First-principles data

With DFT-r2SCAN, we obtain for Ta2CrOs (P4/mmm) an incompressibility of 274 GPa. With DFT-PBEsol, we obtain for CsCoS2 (R3m, rhombohedral) an incompressibility of 73 GPa. With DFT-PBEsol, we obtain for Rb3SbTe4 (I-43m) an incompressibility of 16 GPa. With PET-OMat-S (machine-learned potential), we obtain for Ga2AlTe4 (Aem2) an incompressibility of 23 GPa.